Simulation summary

HISS gives a hydrogen–oxygen defect pair (H_i–O_i) in α-quartz silicon(IV) oxide (space group P3221) (total magnetization (μB): 1 for q = 0, 0 for q = -1, metastable minimum for q = 0) (remark: one vibration describes it poorly; such values missed their lab check) a Huang–Rhys factor S for relaxation in charge state 0 from the geometry of charge state -1 of 61, a ħω_eff, charge state q = 0, along the 0/-1 configuration coordinate of 33 meV, a Huang–Rhys factor S for relaxation in charge state -1 from the geometry of charge state 0 of 68 and a ħω_eff, charge state q = -1, along the 0/-1 configuration coordinate of 42 meV.